{"compound": "NiAl", "space_group": "Pm-3m", "system": "free-standing 1.82 nm thick (110) film, 9 atomic layers", "method": "r²SCAN", "remark": "this method missed its lab check on elements' work functions", "Φ [eV]": 4.86}
{"compound": "pair of neutral Ge and Xe atoms in vacuum", "system": "spin-polarized (unrestricted), lowest state found", "method": "scalar-relativistic Hartree-Fock", "remark": "unlike r2SCAN's", "net number of unpaired spins at a separation of 0.35 Å": 2, "net number of unpaired spins at a separation of 0.4 Å": 2}